Simulation summary

According to SevenNet-l3i5 (machine-learned potential), Tl2SnPbBr6 (R3) has a shear modulus (Hill average) of 3.84 GPa, a Young's modulus (Hill average) of 10.12 GPa, an elastic constant C11 of 12.49 GPa, an elastic constant C12 of 6.54 GPa, an elastic constant C13 of 7.79 GPa and an elastic constant C33 of 14.23 GPa. At the GAM level, MgK2ZnF6 (Fm-3m) shows a lowest optical phonon at the zone centre (negative if imaginary) of 59.20 cm⁻¹, a mean electronic relative permittivity of 2.102, a long-wavelength refractive index (mean over directions) of 1.450 and a birefringence (extraordinary less ordinary index) of 0.000. At the GGA-PBEsol level, BaPbSe2 (P4/mmm) (remark: doubtful) shows a mean electronic relative permittivity of 11.82 and a long-wavelength refractive index (mean over directions) of 3.438. According to MS0, ZnIr2Sn2 (P-3m1) (on the lattice of MgIr2Sn2) has a density of states within about 0.2 eV of the Fermi level of 0.440 states/eV per atom. According to GGA-PBEsol, KAgTe (P-6m2) (remark: without LO-TO splitting) has a highest zone-center phonon frequency of 153 cm-1. At the RPA@r2SCAN level, Hf2TaC3 (P-3m1) (remark: doubtful: it includes the strain energy of another functional's geometry) shows a formation energy of -0.98 eV/atom. According to r²SCAN, RuPt3 (Pmmm) has a phonon-limited resistivity at 300 K of 14.8 μΩ cm. According to r²SCAN, ZnZrRuRh (F-43m) has a computed band gap of 0.00 eV. According to HSE12s, Ba4InGa5Si2 (Imm2) has a density of states within about 0.4 eV of the Fermi level of 0.435 states/eV per atom. At the HSE level, In3GaAlAs5 (Imm2) (on the lattice of In3GaAlP5) shows a computed smallest direct gap of 1.550 eV. At the GGA-PBEsol level, Sc2InN (P63/mmc) (at the lattice parameters of Y2InN) shows a phonon-limited resistivity at 300 K of 43.4 μΩ cm. At the GGA-PBEsol level, Rb2InBiI6 (R-3) ((11-20) biaxial strain, ε = -3.6%) shows an energy relative to the unstrained cell of 6.293 meV/atom and a mean in-plane stress, positive in tension of -0.633 GPa.